{"compound": "amorphous HfO2 with 6.7 OH per nm²", "system": "reaction O-H* + InMe3 → O-InMe2* + CH4 (InMe3 = trimethylindium) at a full inhibitor layer of butanethiol (bound by BuSH + OH* → C4H9S* + H2O; 3.3 per nm²), less one molecule per cell,, 1.19 nm² cell", "method": "rev-vdW-DF2//r2SCAN+rVV10", "remark": "not checked against measurements; one patch of a glass that a learned potential made", "transition-state energy (relative to the separated reactants) [eV]": -0.17, "activation barrier (from the adsorbed state) [eV]": 0.69, "shift of the transition-state energy by the inhibitor (inhibited less uninhibited surface, each at its best site) [eV]": 0.39, "reaction energy (from the separated reactants to the adsorbed products) [eV]": -1.76, "reaction energy (from the separated reactants to the separated products) [eV]": -1.61}
{"compound": "dimerized Ge(100)-(2×1) surface saturated with one H atom per dimer atom", "system": "reaction Ge-H* + Hf(NMe2)4 → Ge-NMe2* + HfH(NMe2)3 (Hf(NMe2)4 = tetrakis(dimethylamido)hafnium), 1.28 nm² cell", "method": "HSE06-D3(BJ)//r2SCAN+rVV10", "remark": "not checked against measurements", "reaction energy (from the separated reactants to the adsorbed products) [eV]": -0.10, "reaction energy (from the separated reactants to the separated products) [eV]": 0.77, "desorption energy of the gaseous product [eV]": 0.87}
{"compound": "bare Cu(111) slab", "system": "reaction [C3H3N2]* + Ru(tmm)(CO)3 → [C3H3N2]Ru(tmm)(CO)2* + CO (Ru(tmm)(CO)3 = tricarbonyl(trimethylenemethane)ruthenium) at a full inhibitor layer of imidazole (bound by imidazole → C3H3N2* + ½ H2; 6.1 per nm²), less one molecule per cell,, 1.48 nm² cell, gas at 10 Pa", "method": "transition-state theory on optB88-vdW//r2SCAN+rVV10", "remark": "not checked against measurements; a higher saddle may lie on the way; a spectator ligand has slipped on or left its metal; an unconfirmed saddle; with estimated vibrations", "Arrhenius activation energy of the reaction from the adsorbed state (250 °C) [eV]": 2.16, "log10 of the rate constant of the reaction from the adsorbed state in s⁻¹ (250 °C)": -8.2, "log10 of the reverse rate constant in s⁻¹ (250 °C)": 3.9, "log10 of the reaction probability per collision (250 °C)": -20.0}
{"compound": "pristine cubic TaN(100), distorted", "system": "reaction HfCl4 → HfCl3* + Cl* at a full inhibitor layer of pyridine (bound by pyridine → C5H4N* + ½ H2; 5.2 per nm²), 1.54 nm² cell", "method": "r2SCAN+rVV10", "remark": "not checked against measurements; the ideal slab's distortion is peculiar to this cell; the reference layer relaxed to a lower form", "reaction energy (from the separated reactants to the adsorbed products) [eV]": 1.38}
{"compound": "Mo(110)-(2×1)-O (0.5 ML, threefold hollow sites)", "system": "reaction [C4H9S]* + MoCl5 → Cl* + [C4H9S]MoCl4 at a full inhibitor layer of butanethiol (bound by BuSH → C4H9S* + ½ H2; 5.0 per nm²), 1.82 nm² cell", "method": "r2SCAN+rVV10", "remark": "not checked against measurements", "reaction energy (from the separated reactants to the adsorbed products) [eV]": -1.82}
{"compound": "hydroxylated monoclinic ZrO2(-111), with 4.5 bridging OH per nm²", "system": "bis(acetylacetonato)dicarbonylruthenium adsorbed, 1.33 nm² cell", "method": "ωB97M-V//r2SCAN+rVV10", "remark": "not checked against measurements; crowded by its periodic images; includes a rearrangement of the surface; the adsorbed molecule has a nearly broken bond", "molecular adsorption energy (negative if bound) [eV]": -2.26}
{"compound": "OH-terminated α-cristobalite SiO2(101) (single silanols, 4.9 OH/nm²)", "system": "MoCl5 adsorbed on a full inhibitor layer of (dimethylamino)trimethylsilane (bound by SiMe3(NMe2) + H* → SiC3H9* + C2H7N; 2.5 per nm²), 1.63 nm² cell", "method": "transition-state theory on optB88-vdW//r2SCAN+rVV10", "remark": "not checked against measurements; with estimated vibrations", "log10 of the rate constant of molecular desorption in s⁻¹ (250 °C)": 11.9, "log10 of the rate constant of molecular desorption in s⁻¹ (400 °C)": 13.0}
{"compound": "bare W(110) slab", "system": "tris(tert-butoxy)(hydroxy)silane adsorbed on a full inhibitor layer of (dimethylamino)trimethylsilane (bound by SiMe3(NMe2) → SiC5H14N* + ½ H2; 2.0 per nm²), less one molecule per cell,, 1.48 nm² cell", "method": "optB88-vdW//r2SCAN+rVV10", "remark": "not checked against measurements", "molecular adsorption energy (negative if bound) [eV]": -1.67}
{"compound": "hydroxylated hexagonal La2O3(0001), with 10.0 OH per nm²", "system": "reaction O-H* + HfCl4 → O-HfCl3* + HCl at a full inhibitor layer of aniline (bound by aniline + OH* → C6H6N* + H2O; 3.3 per nm²), less one molecule per cell,, 1.20 nm² cell", "method": "r2SCAN+rVV10", "remark": "not checked against measurements; the slab has a lower form; the surface has many forms, and lower ones may exist", "reaction energy (from the separated reactants to the separated products) [eV]": -1.47}
{"compound": "bare (100) face of TiN", "system": "trihydrido(trimethylamine)aluminium adsorbed on a full inhibitor layer of butanethiol (bound by BuSH → C4H9S* + ½ H2; 5.6 per nm²), less one molecule per cell,, 1.78 nm² cell", "method": "r2SCAN+rVV10", "remark": "its electronic state is in doubt; the adsorbed precursor has a lower state, perhaps behind a barrier; the reference layer relaxed to a lower form", "shortest distance from the molecule's Al to an inhibitor's H [Å]": 2.76, "height of the precursor's Al above the undisturbed layer's top heavy atom [Å]": 1.6, "net Bader charge of the adsorbed molecule [e]": 0.03}
{"compound": "bare Co(0001) slab", "system": "H2O adsorbed on a full inhibitor layer of butylphosphonic acid (bound by BuPO3H2 → PC4H10O3* + ½ H2; 5.4 per nm²), 1.47 nm² cell, gas at 10 Pa", "method": "transition-state theory on r2SCAN+rVV10", "remark": "this method missed its lab check on layers' densities and losses", "log10 of the equilibrium fractional coverage by the intact molecule, ignoring reactions (250 °C)": -10.8}
{"compound": "amorphous Si2N2O slab bearing NH2 (1.7 nm⁻²), OH (3.4 nm⁻²) and NH (3.4 nm⁻²)", "system": "reaction Ru(PhEt)(Et-chd) → Ru(PhEt)* + Et-chd (Ru(PhEt)(Et-chd) = (1-ethyl-1,4-cyclohexadiene)(ethylbenzene)ruthenium), 1.18 nm² cell, gas at 10 Pa", "method": "transition-state theory on r2SCAN+rVV10", "remark": "this method missed its lab check on sticking probabilities; a lower path may exist; an upper limit; from a constrained structure, not a true saddle; its edge-sharing tetrahedra may be unusually reactive; one patch of a glass that a learned potential made; the slab has a lower form; with estimated vibrations", "log10 of the prefactor of the reaction from the adsorbed state in s⁻¹ (250 °C)": 12.1, "log10 of the rate constant of the reaction from the adsorbed state in s⁻¹ (250 °C)": -13.1}
{"compound": "hydroxylated w-ZnO(0001) with 5.6 bridging OH nm⁻²", "system": "reaction [C4H9S]* + HfCl4 → Cl* + [C4H9S]HfCl3 at a full inhibitor layer of butanethiol (bound by BuSH + OH* → C4H9S* + H2O; 5.5 per nm²), less one molecule per cell,, 1.44 nm² cell", "method": "optB88-vdW//r2SCAN+rVV10", "remark": "not checked against measurements; other bonds change too; the polar slab has an unscreened field", "reaction energy (from the separated reactants to the separated products) [eV]": 1.52}
{"compound": "bare Ru(10-10) slab", "system": "reaction Hf(NMe2)4 → C8H23HfN4* + H* (by C-H scission; Hf(NMe2)4 = tetrakis(dimethylamido)hafnium), 0.92 nm² cell", "method": "rev-vdW-DF2//r2SCAN+rVV10", "remark": "r2SCAN+rVV10 missed its lab check on barriers; crowded by its periodic images; its electronic state is in doubt; r2SCAN+rVV10's magnetism here may be an artefact", "activation barrier (from the adsorbed state) [eV]": 0.26, "transition-state energy (relative to the separated reactants) [eV]": -3.85}
{"compound": "a-Si3N4 with 4.3 NH2/nm² and 4.3 NH/nm²", "system": "bis(ethylcyclopentadienyl)ruthenium adsorbed on a full inhibitor layer of octylphosphonic acid (bound by OctPO3H2 + NH2* → PC8H18O3* + NH3; 4.3 per nm²), less one molecule per cell,, 1.16 nm² cell", "method": "transition-state theory on r2SCAN+rVV10", "remark": "not checked against measurements; one patch of a glass that a learned potential made; the reference layer relaxed to a lower form; the slab has a lower form; with estimated vibrations", "log10 of the rate constant of molecular desorption in s⁻¹ (150 °C)": 12.4}
{"compound": "w-CoO(0001) with a bridging OH density of 5.7 × 10¹⁴ cm⁻² (Co native oxide model)", "system": "HfCl4 adsorbed on a full inhibitor layer of (dimethylamino)trimethylsilane (bound by SiMe3(NMe2) + H* → SiC3H9* + C2H7N; 2.8 per nm²), 1.40 nm² cell", "method": "rev-vdW-DF2//r2SCAN+rVV10", "remark": "not checked against measurements; this method nearly closes the oxide's gap", "molecular adsorption energy (negative if bound) [eV]": -0.29}